r2SCAN+rVV10 gives CuAsS (R-3m) a lightness (L*) of 53, an a* coordinate in CIELAB color space of -3, a CIELAB b* of -9 and a CIELAB chroma C* of 9.